Calculated properties

the aqueous cleavage of the Ge-Ge bond of Ge(OH)3-GeH3 (a cluster model of germanium) by water (helped by NH3), 3 further explicit waters, etchant at 1 mol/L, associative path by ωB97M-V/SMD//B3LYP-D4 (remark: this method missed its lab check; ωB97M-V's barriers for Ge and SiGe are far above those from measured etch rates) => ΔG‡ at 25 °C (maximum rise in G from the reactants or any prior minimum) 112.0 kJ/mol, log10 k (Eyring, per bond, k in s⁻¹, 25 °C, 1 M etchant) -6.8, log k_2 (Eyring, per bond, k_2 in M⁻¹ s⁻¹, 25 °C, infinite dilution) -6.8
bare monoclinic HfO2(-111), F atom (bonded to Si; F-Si 1.63 Å) of intact adsorbed SiF4, coverage 0.76 per nm² by r2SCAN ΔSCF on r2SCAN+rVV10 geometries (remark: not checked against measurements; at best metastable, as a reacted form is lower) => F 1s binding energy minus that of F bonded to Si in gaseous SiF4 -3.85 eV, F 1s BE shift, initial-state part (reference: F bonded to Si in gas-phase SiF4) -2.11 eV, screening contribution to the F 1s binding energy shift with respect to F bound to Si in gaseous SiF4 -1.74 eV
the reaction Zr(CH3)2* + H* → Zr(CH3)* + CH4* on Al-terminated D023-ZrAl3(110) by RPBE//rev-vdW-DF2 (remark: the saddle is only one stage's, and another may be higher; DFT didn't follow the whole path) => activation energy E_a (reference: reactants adsorbed separately) 0.81 eV
beta-silicon nitride, phosphorus-hafnium pair (P_Si–Hf_Si), charge 0, spin 1/2, about C1 symmetry, nucleus: Si with 4 N at 1.66 to 1.74 Å, 3.05 Å from the atom with the most spin by DD-PBE0 on HSE06 geometries (remark: this charge is never the stable one) => net spin within the atom's Voronoi cell 0.010 electrons
HZO (HfZrO4) in Pc, rhodium atom occupying a hafnium lattice site, polar orthorhombic phase, Hf and Zr in alternate (001) planes, charge -2, spin 1/2, about C1 symmetry, nucleus: O with 1 Hf at 2.03 Å and 2 Zr at 2.03 to 2.12 Å, 2.83 Å from the atom with the most spin by r2SCAN on HSE06 geometries => ¹⁷O nuclear quadrupole coupling e²Qq/h 0.88 MHz, net spin within the atom's Voronoi cell 0.015 electrons
a-In–Ga–Zn–O with cation ratio In:Ga:Zn = 1:3:6, O atom (bonded to 4 Zn; 2.83 Å from the defect) at interstitial H (charge -1; as a hydroxyl; nearest metals Zn at 2.5 Å, Zn at 2.6 Å, In at 2.7 Å, In at 2.8 Å and In at 3.1 Å) by r²SCAN (remark: not checked against measurements; a learned potential made the glass; metals trap two of the electrons, and in HSE06 such forms are almost never as stable as charge +1; without the cell's charged background, about 0.2 eV higher per unit of positive charge; with the core hole its sign may differ) => initial-state O 1s core-level binding energy shift relative to the O average in the defect-free film 0.27 eV, initial-state ΔBE(O 1s) vs. the same atom without the defect 0.56 eV
purple plague (AuAl2) in Fm-3m, antimony diffusion by exchange with a vacancy, substitutional on the Al site, paired with an Al vacancy, chemical potentials limited by the elemental phases or spontaneous vacancy formation, competing compounds neglected by RPBE on r2SCAN geometries (remark: the same calculation in r2SCAN missed its lab check; diffusion in real samples may be far faster) => activation energy of diffusion with equilibrium vacancies, Au-rich 1.28 eV, activation energy of diffusion with equilibrium vacancies, Al-rich 1.90 eV
pristine rutile TiO2(110), N atom (in C6H18HfN3; bonded to 2 C and Hf, and to Ti of the surface; one of 2 alike) of reacted Hf(NMe2)4 (split into C6H18HfN3 (on O and Ti) and C2H6N (on Ti)), adsorbate coverage of 0.87 per nm² by HSE06 ΔSCF on r2SCAN+rVV10 geometries (remark: its lab check passed, but had no case like this; other products may be lower) => N 1s BE (vs. E_vac of the adsorbate-free surface, one-point calibration to experiment) 404.04 eV
the reaction Mo((CH3)3CN)2Cl2* → Mo((CH3)3CN)2Cl* + Cl* on Mo(110) precovered with 3.4 C2H5 per nm², 1.75 nm² cell by optB88-vdW//rev-vdW-DF2 (remark: the same calculation in rev-vdW-DF2 missed its lab check on clean surfaces' barriers; it may split as it lands; the saddle has no imaginary mode on a rigid slab) => E_a from the adsorbed reactant 0.08 eV
ceria (CeO2) in Fm-3m, potassium atom occupying a cerium lattice site by HSE06 => nearest-neighbour K–O distance, charge state +1 2.60 Å, potassium displacement from the lattice site in the +1 charge state 0.18 Å, nearest-neighbour K–O distance, charge state -1 2.56 Å, potassium displacement from the lattice site in the -1 charge state 0.09 Å, nearest-neighbour K–O distance, charge state -3 2.58 Å, potassium displacement from the lattice site in the -3 charge state 0.00 Å
pristine Pt(111), Cl atom (in Cl4Ta; bonded to Ta; one of 2 alike) of the adsorbed product of the step TaCl5 → TaCl4* + Cl*, adsorbate coverage of 0.94 per nm² by PBEsol ΔSCF on r2SCAN+rVV10 geometries (remark: its lab check passed, but had no case like this; the program warned about the relaxation's electronic state; the product may have lower forms) => binding energy of the Cl 2p3/2 photoemission line (zero at the Fermi level, calibrated using one measured line) 198.05 eV
silicon carbide (SiC) in P63mc, substitutional F on the C site at the Si core of the vacancy Frank partial, 4H polytype, b = 1/4[0001], ξ along ⟨11-20⟩, faulted (0001) plane, lowest-energy core among those searched, 12.3 Å line length per defect by r²SCAN (remark: this method missed its lab check in Si) => binding energy to the dislocation (positive = attractive) for a mid-gap Fermi level, charge state 0 at the core and +1 in the bulk 2.86 eV, binding energy to the dislocation in charge state +1 (positive = attractive) 2.72 eV, binding energy to the dislocation in charge state 0 (positive = attractive) 3.97 eV, binding energy to the dislocation in charge state -1 (positive = attractive) 4.83 eV
α-cristobalite SiO2(101) with 4.9 single silanols per nm², band of the antisymmetric C-H stretch of CH2 bonded to C and O (the higher in wavenumber of 2 such; one mode per cell) at the reacting site after the step O-HfCl3* + glycol → O-HfCl2(OCH2CH2OH)* + HCl (earlier: HfCl4 binds at O-H and loses Cl as HCl), 1.6 nm² cell by r2SCAN+rVV10 (remark: such values missed their lab check in r2SCAN+rVV10; the product may have lower forms) => vibrational frequency in the harmonic approximation 3098 cm-1, ν_anh (Morse estimate) 2967 cm-1, vibrational wavenumber in the harmonic approximation with hydrogen exchanged for deuterium 2304 cm-1
zincblende gallium arsenide, osmium atom occupying a gallium lattice site, charge 0, spin 1/2, about C3v symmetry, nucleus: As with 1 Os at 2.40 Å and 3 Ga at 2.46 Å, 2.4 Å from the atom with the most spin by r2SCAN on HSE06 geometries (remark: sensitive to the k-mesh) => C_Q(⁷⁵As) -56.8 MHz, net spin within the atom's Voronoi cell 0.086 electrons
clean InP(110), reaction In(CH3)3(g) → In(CH3)2* + CH3* (dissociative adsorption; In(CH3)2 goes to the P atom and CH3 to the In atom) at two bonded surface atoms (bare In and bare P), 1.47 nm² cell by r2SCAN+rVV10 (remark: its k-points omit Γ, so the gap may be too wide) => ε_HOMO of the starting slab relative to the vacuum level -5.61 eV, pre-reaction slab LUMO (vs. vacuum) -3.66 eV
carbon (C) in Fd-3m, oxygen-oxygen pair (O_C–O_C), charge +1, Cs symmetry, atom: the defect's O with the shorter distance to its nearest C, with 2 C as neighbours by PBEsol at r2SCAN's lattice => Einstein wavenumber ν̃_E in the stiffest direction with the remaining atoms held fixed (supercell of 96 sites, one k-point) 829 cm-1
diamond-cubic germanium in Fd-3m, sulfur-aluminum pair (S_Ge–Al_Ge), energetically preferred configuration in each charge state by DD-r2SCAN => (+/0) level relative to the valence band maximum 0.36 eV, pressure coefficient of the (+1/0) transition level relative to the valence band maximum 16 meV/GPa, pressure coefficient of E_C − ε(+1/0) 32 meV/GPa
LaCl3(10-10) surface, reaction La(OiPr)2* + Cl* + iPrOH(g) → La(OiPr)3* + HCl(g) at a top La atom (originally bonded to 8 Cl), 1.96 nm² slab cell by HSE06-D3(BJ)//r2SCAN+rVV10 (remark: not checked against measurements) => reaction energy ΔE for taking up the ligand 0.73 eV
amorphous ternary oxide containing indium and gallium in a mole ratio of 1 to 5, Ga atom (bonded to 4 O; 3.57 Å from the defect) at an O vacancy holding one H (charge +1; as H on metal; the missing O was bonded to 3 Ga; nearest metals Ga at 1.8 Å, Ga at 1.9 Å, Ga at 2.2 Å, Ga at 3.6 Å and Ga at 3.8 Å) by LAK on r2SCAN geometries (remark: such values missed their lab check; a learned potential made the glass) => ⁷¹Ga quadrupole coupling C_Q (eQV_zz/h) 17.4 MHz
sphalerite zinc selenide, selenium on the zinc site, net spin moment: 0 μB for charge +2, 1 μB for charge +1 by HSE06 (remark: the carrier changes its orbital on the way; such barriers missed their lab check, and real ones can be far lower) => Marcus barrier for electron capture in charge state +2 0.57 eV, height of the crossing point above the initial-state minimum in the configuration coordinate diagram, hole capture at q = +1 0.11 eV, E_b (Marcus), hole capture, q = +1 0.11 eV
amorphous ternary oxide containing indium and gallium in a mole ratio of 3 to 1, O atom (bonded to 3 In and 1 Ga at 1.90 to 2.34 Å), no defects, quench #6 by r²SCAN (remark: such values missed their lab check; a learned potential made the glass) => C_Q(¹⁷O) 1.93 MHz, asymmetry η_Q of the quadrupole coupling tensor 0.64
hydroxylated SnO2(110) surface of rutile carrying 4.7 terminal plus 4.7 bridging OH per nm², Zn atom (bonded to 5 O and Sn of the surface) of the adsorbed product of the step O-H* + O-ZnEt* → (O)2Zn* + C2H6 (earlier: ZnEt2 binds at O-H and loses Et as C2H6), adsorbate coverage of 0.78 per nm² by PBEsol ΔSCF on r2SCAN+rVV10 geometries (remark: not checked against measurements; the product may have lower forms) => Zn 2p3/2 BE shift referenced to Zn bonded to 2 C in the free diethylzinc molecule -0.79 eV
hexagonal La2O3 in P-3m1, Si on La's site next to interstitial O, charge 0, spin 1/2, about C1 symmetry, nucleus: O with 1 Si at 1.65 Å and 3 La at 2.59 to 3.15 Å, part of the defect, 2.2 Å from the atom with the most spin by DD-PBE0 on HSE06 geometries (remark: this charge is never the stable one) => a_iso(¹⁷O) -67.3 MHz, electron–nuclear dipolar coupling constant T for ¹⁷O (A∥ = A_iso + 2T) -66.7 MHz, ¹⁷O nuclear quadrupole coupling e²Qq/h -5.82 MHz, net spin within the atom's Voronoi cell 0.405 electrons
Al2SiO5 on (0001) GaN, Ga atom (bonded to 3 N at 1.91 to 1.94 Å and 1 Cl at 2.19 Å; bonded to the added Cl; 1.1 Å into the GaN from the interface at the Ga face (0001) of GaN) at a Ga dangling bond (backed by three N) with added Cl (charge 0; 0.1 Å into the GaN from the interface at the Ga face (0001) of GaN) in a stack by r2SCAN ΔSCF on HSE06 geometries (remark: atoms' shifts narrowly missed their lab check; one small model of the interface; includes a wider rearrangement of the stack) => Ga 2p XPS peak shift towards higher binding energy from the mean peak position inside defect-free GaN 0.52 eV